- HfTi<sub>2</sub>CN<sub>2</sub> (P-3m1, no. 164), Bi dopant on a Ti site, 1/8 substitution: r²SCAN energy of substitution 8.44 eV
- Zr<sub>2</sub>Ge<sub>2</sub>PCl (P4mm, no. 99), Se dopant on a P site, 1/4 substitution: PET-OMat-S (machine-learned potential) energy of substitution -0.68 eV
- PNbS<sub>4</sub> (I-4, no. 82), W dopant on a Nb site, 1/8 substitution: r²SCAN+D3(BJ)-ATM energy of substitution 1.90 eV
- Al4P2AsSb (Pm), Se substituting for As, 1 in 4: PBE (remark: doubtful) energy of substitution 0.22 eV
- SiO<sub>2</sub> (P2<sub>1</sub>, no. 4), Sb dopant on a Si site (site 2 of 2), 1/12 substitution: LAK (remark: doubtful: it includes the strain energy of another functional's geometry) energy of substitution 6.14 eV
- Ge₃SSeTe, In_Ge (next to 3 Se) in a sheet, 1 of 12 replaced: LDA (remark: doubtful: it includes the strain energy of another functional's geometry) energy of substitution -0.51 eV
- ordered Hf<sub>0.5</sub>Ti<sub>0.5</sub>Si<sub>2</sub> (F222, no. 22), W dopant on a Hf site, 1/6 substitution: r²SCAN (remark: doubtful: it includes the strain energy of another functional's geometry) energy of substitution 0.45 eV
- InCu<sub>2</sub>LaO<sub>4</sub> (P-1, no. 2), Hg dopant on an In site, 1/4 substitution: AM05 (remark: doubtful: it includes the strain energy of another functional's geometry) energy of substitution 2.80 eV
- r-Al<sub>2</sub>Ti, Si dopant on an Al site (next to 6 Al and 6 Ti), 1/16 substitution: LDA energy of substitution -0.14 eV
- InNaK<sub>2</sub>P<sub>2</sub> (C2/c, no. 15), Pb dopant on an In site, 1/4 substitution: PBE+D3(BJ) (remark: doubtful: it includes the strain energy of another functional's geometry) energy of substitution 1.23 eV
- beta-Si3N4 (P63/m), O substituting for N (site 2 of 2), 1 in 16: PBE (remark: doubtful: it includes the strain energy of another functional's geometry) energy of substitution 1.06 eV
- aurostibite (AuSb<sub>2</sub>), Bi dopant on a Sb site, 1/16 substitution: PET-OMat-S (machine-learned potential) energy of substitution 0.04 eV
- AlNiCuAg (F-43m, no. 216), In dopant on an Al site, 1/8 substitution: PET-OMAD-S (machine-learned potential) energy of substitution 0.88 eV
- infinite-layer CuCaO<sub>2</sub>, Sb dopant on a Ca site, 1/8 substitution: PBEsol (remark: doubtful) energy of substitution 4.18 eV
- Rh<sub>3</sub>Hf<sub>3</sub>Si<sub>2</sub>Ge (P3, no. 143), As dopant on a Si site (next to 3 Hf and 6 Rh), 1/6 substitution: r²SCAN+rVV10 (remark: doubtful: it includes the strain energy of another functional's geometry) energy of substitution 0.49 eV
- AuHf<sub>2</sub> (I4/mmm, no. 139), vanadium dopant on a Hf site, -0.75% (001) epitaxial strain, dopant fraction 1/18: AM05 (remark: doubtful: it includes the strain energy of another functional's geometry) energy of substitution 1.27 eV
- ordered W<sub>0.5</sub>Mo<sub>0.5</sub>S<sub>0.5</sub>Te<sub>1.5</sub> (P3m1, no. 156), Ta dopant on a Mo site, 1/4 substitution: r²SCAN (remark: doubtful: it includes the strain energy of another functional's geometry) energy of substitution -0.89 eV
- WSSe (P-3m1, no. 164), As dopant on a S site, 1/8 substitution: MS2 (remark: doubtful: it includes the strain energy of another functional's geometry) energy of substitution 1.99 eV
- cubic perovskite TiSrO<sub>3</sub>, Pb dopant on a Sr site, 1/8 substitution: RPBE (remark: doubtful: it includes the strain energy of another functional's geometry) energy of substitution 4.03 eV
- Ru<sub>2</sub>ThGe<sub>2</sub> (I4/mmm, no. 139), As dopant on a Ge site, 1/10 substitution: PBEsol energy of substitution -0.31 eV
- Ta<sub>4</sub>ZrC<sub>5</sub> (R-3m, no. 166), Mo dopant on a Zr site, 1/4 substitution: rev-vdW-DF2 (remark: doubtful: it includes the strain energy of another functional's geometry) energy of substitution 2.25 eV
- Cd2HgSeTe2 (P3m1), Br substituting for Se, 1 in 4: LAK (remark: doubtful: it includes the strain energy of another functional's geometry) energy of substitution 0.16 eV
- pilsenite (Bi<sub>4</sub>Te<sub>3</sub>), P dopant on a Te site (3-fold site), 1/12 substitution: r²SCAN+rVV10 energy of substitution 0.89 eV
- ordered MoSSe<sub>0.5</sub>Te<sub>0.5</sub> (P3m1, no. 156), Cl dopant on a Te site, 1/4 substitution: rev-vdW-DF2 (remark: doubtful) energy of substitution -0.47 eV